First-principles data

| crystal | space group | system | method | density of states N(E) averaged over approximately EF ± 0.2 eV [states/eV per atom] |
|---|---|---|---|---|
| monoclinic TaW2Mo4(010) surface | Cm | 6.3 Å slab | DFT-PBEsol | 0.940 |